GaCrO3 in C2/c, No. 15, (201) surface by DFT-r2SCAN → E_surf 1.4 J m-2
BaAg2GeS4 in I-42m, No. 121, (001) surface by r²SCAN+rVV10 (remark: may be polar) → E_surf 0.9 J m-2
Mg2ZnP2 in P3m1, No. 156, (10-12) surface by DFT-r2SCAN → E_surf 0.7 J m-2
Mn7GeN2 in Fm-3m, No. 225, (100) surface by r²SCAN+rVV10 → E_surf 1.4 J m-2